Task: estimate the DFT-PBEsol result for Pt2KS3 (R-3m, No. 166) (remark: doubtful).
Answer: static dielectric constant 11.6

Q: What does DFT-PBEsol give for AlYN2 (P3m1, No. 156)?
A: The elastic Debye temperature is 439.6 K.

Task: estimate the revPBE result for ordered Zr0.5Ti0.5N (R-3m, No. 166).
Answer: density of states within about 0.2 eV of the Fermi level 0.389 states/eV per atom

Task: estimate the optB86b-vdW result for HfSnTe3S (Pm) (+1.5% shear strain between [010] and [100]).
Answer: calculated band gap 0.00 eV

Task: estimate the MACE-MPA-0 (machine-learned potential) result for LaScAl2O6 (I-42m).
Answer: lowest optical phonon at the zone centre (negative if imaginary) -223.8 cm⁻¹

Task: estimate the HSE06@PBE result for PtTlRbI6 (F-43m, No. 216) (with the lattice vectors of RbKPtI6).
Answer: calculated smallest direct gap 0.959 eV

Task: estimate the GW (G0W0@PBE) result for ordered In0.5Al1.5O3 (R-3, No. 148).
Answer: calculated smallest direct gap 6.115 eV

Task: estimate the DFT-PBE result for BiSn (Fm-3m) (+2% uniaxial strain along [110]).
Answer: volume 32.4 Å³ per atom

Q: What does rigid-ion Morse (force field) give for Sn3Sr2BaO9 (P-3m1, No. 164)?
A: The volume is 13.7 Å³ per atom.

Task: estimate the DFT-r2SCAN result for Al2InScAs4 (P4/mmm, No. 123).
Answer: calculated band gap 0.00 eV

Q: What does DFT (LDA) give for GeSb2Se2Te2 (R-3m) (+3% biaxial strain in the (0001) plane)?
A: The density of states within about 0.2 eV of the Fermi level is 0.205 states/eV per atom, the energy relative to the unstrained cell is 11.11 meV/atom and the mean in-plane stress, positive in tension is 2.087 GPa.

Q: What does PBE0 give for Ti2CaSrO6 (I-42m, No. 121) (+1.6% biaxial strain parallel to (001))?
A: The calculated smallest direct gap is 4.311 eV.